Simulation summary

We ran r²SCAN on the 193Ir Mössbauer spectrum of orthorhombic Nb₁₂IrGa₃ [Pmmm, No. 47] and found that its isomer shift against Ir metal (Ir) is 1.79 mm/s. When the 193Ir Mössbauer spectrum of orthorhombic Sr₂IrIn [Amm2, No. 38] is calculated with r²SCAN, the isomer shift against Ir metal (Ir) is 0.94 mm/s. When the 193Ir Mössbauer spectrum of monoclinic La₁₂Co₅Ir [C2/m, No. 12] is calculated with r²SCAN+rVV10, the isomer shift against Ir metal (Ir) is 3.87 mm/s. When the 193Ir Mössbauer spectrum of orthorhombic Sc₂HfNiIr₂Al₃ [Amm2, No. 38] is calculated with r²SCAN, the isomer shift against Ir metal (Ir) is 2.01 mm/s. When the 193Ir Mössbauer spectrum of Ni2IrSn4 [C2/m] is calculated with r²SCAN, the isomer shift against Ir metal (Ir) is -0.36 mm/s. We ran r²SCAN on the 193Ir Mössbauer spectrum of orthorhombic LaIrSi₂ [Cmcm, No. 63] and found that its isomer shift against Ir metal (Ir) is 0.95 mm/s. When the 193Ir Mössbauer spectrum of orthorhombic CaIrInGa [Cmc2₁, No. 36] is calculated with r²SCAN, the isomer shift against Ir metal (Ir) is 0.49 mm/s. When the 193Ir Mössbauer spectrum of monoclinic IrVTe₄ [Cm, No. 8] is calculated with r²SCAN+rVV10, the isomer shift against Ir metal (Ir) is -0.67 mm/s. We ran r²SCAN on the 193Ir Mössbauer spectrum of tetragonal Ba₂IrAuC [P4/mmm, No. 123] and found that its isomer shift against Ir metal (Ir) is 1.96 mm/s. When the 193Ir Mössbauer spectrum of ScIrGaAl4 [P4/mmm] is calculated with r²SCAN, the isomer shift against Ir metal (Ir) is 0.80 mm/s. When the 193Ir Mössbauer spectrum of SrIrGaSn [R3m] is calculated with r²SCAN, the isomer shift against Ir metal (Ir) is 0.26 mm/s. We ran r²SCAN on the 193Ir Mössbauer spectrum of tetragonal MnFe₄IrSi₂ [P-4m2, No. 115] and found that its isomer shift against Ir metal (Ir) is 0.20 mm/s. We ran r²SCAN on the 193Ir Mössbauer spectrum of orthorhombic VWIr₂ [Cmmm, No. 65] and found that its isomer shift against Ir metal (Ir) is 1.05 mm/s. When the 193Ir Mössbauer spectrum of orthorhombic YIrB₄ [Cmmm, No. 65] is calculated with r²SCAN, the isomer shift against Ir metal (Ir) is -0.06 mm/s. We ran r²SCAN on the 193Ir Mössbauer spectrum of monoclinic IrPS [P2₁/c, No. 14] and found that its isomer shift against Ir metal (Ir) is 0.13 mm/s. When the 193Ir Mössbauer spectrum of cubic MnNiIrAl [F-43m, No. 216] is calculated with r²SCAN, the isomer shift against Ir metal (Ir) is 0.52 mm/s and the quadrupole splitting (Ir) is 0.00 mm/s.